According to PBEsol+U, Li₃PuO₄ (I4/mmm, #139) has a magnetic moment per atom of 0.4 μB/atom.
At the PBEsol level, HfTaMo2Ge2 (P4mm) shows a volume of 16 Å³ per atom.